Task: estimate the rev-vdW-DF2 result for the reaction Ru(CH2CHCHCH2)(PhEt)* → Ru(cyclo[C(CH2CH2)CHCHCHCHCH])(CH2CHCHCH2)* + H* on Ru(10-15) precovered with 5.9 NH per nm² (1.69 nm² cell, PhEt: ethylbenzene) (remark: this method missed its lab check on clean surfaces' barriers; the barrier may be far too high, as the path may not begin at the reactant's lowest pose; the layer rearranges into a higher form than its reference, and a lower one may exist; the search may have missed a lower arrangement of the layer; it binds differently on the clean surface).
Answer: energy of the transition state less that on the clean surface, both relative to the gas 1.91 eV

Task: estimate the rev-vdW-DF2 result for the elementary step Mo(CH2CHCH2)4* + H* ⟶ Mo(CH2CHCH2)3* + CH3CHCH2* on H-precovered Mo(110) at 11.4 H per nm² (1.75 nm² surface supercell) (remark: this method missed its lab check on clean surfaces' barriers; the barrier may be too high, as the path starts above the reactants' lowest state; an earlier saddle may be higher; the clean surface's cell may differ in width; the clean surface's value is doubtful).
Answer: energy of the transition state less that on the clean surface, both relative to the gas 1.47 eV